We ran G₀W₀@r2SCAN, before the exciton on rhombohedral YOF [R-3m] and found that its computed E_g (G0W0, no excitonic correction) is 7.64 eV.

When Mg2OsH6 [Fm-3m] is calculated with G₀W₀@r2SCAN, before the exciton, the computed E_g (G0W0, no excitonic correction) is 5.09 eV.